Calculated properties

* Si(100)-(2×1), with one F on each dimer atom, one impact of a neutral 35 eV Ar atom, incident along the normal, aimed at a point 0.1 Å from the highest Si atom, on a line that passes 0.59 Å from F 1.5 Å above the top and 0.10 Å from Si at the top, slab at 0 K: r²SCAN (remark: not checked against measurements; one trajectory, not a mean) E(relaxed slab) + E(departed species at rest) − E(initial slab) − E(free projectile) 3.33 eV